α-cristobalite SiO2(101) with 4.9 single silanols per nm², N atom (in C3H11AlNO3; bonded to 3 C and Al) of the adsorbed product of the step O-AlH2(NMe3)* + O3 → O-AlH(NMe3)(OOOH)* (earlier: AlH3(NMe3) binds at O-H and loses H as H2), coverage 0.61 per nm²
functional: PBEsol ΔSCF on r2SCAN+rVV10 geometries
remark: not checked against measurements; the product may have lower forms
core-level N 1s binding-energy shift (relative to N bonded to 3 C and Al in gaseous AlH3(NMe3)): 0.33 eV

clean (110) surface of RuAl, N atom (in C8H24N4Ta; bonded to 2 C and Ta; N-C 1.45 to 1.46 Å, N-Ta 2.01 Å) of reacted Ta(NMe2)5 (split into C8H24N4Ta (on Al and Ru), C2H5N (on Al and Ru) and H (on Ru)), areal coverage of 1.00 per square nanometer
functional: r2SCAN ΔSCF on r2SCAN+rVV10 geometries
remark: not checked against measurements; other products may be lower
core-level N 1s binding-energy shift (relative to N bonded to 2 C and Ta in gaseous Ta(NMe2)5, a mean over 5 such atoms, after adding the adsorbate-free surface's work function): 0.25 eV
initial-state part of the N 1s shift (relative to N bonded to 2 C and Ta in gaseous Ta(NMe2)5, a mean over 5 such atoms, after adding the adsorbate-free surface's work function): 2.11 eV
final-state (screening) part of the N 1s shift (relative to N bonded to 2 C and Ta in gaseous Ta(NMe2)5, a mean over 5 such atoms, after adding the adsorbate-free surface's work function): -1.86 eV